Within r²SCAN on HSE06 geometries, a complex of vanadium at the Si position and a vacant C site in 4H-SiC (4H polytype, charge +1, spin 1, on the hexagonal site of C and the hexagonal site of Si, about C3v symmetry, nucleus: V with 3 C at 2.01 to 2.02 Å, part of the defect and with the most spin) (remark: transition-metal guests' couplings missed their lab check; the orbital term is left out, and may be large) is found to have an isotropic ⁵¹V hyperfine coupling a of 14.1 MHz and an axial ⁵¹V hyperfine coupling b (A∥ = a + 2b) of 3.16 MHz.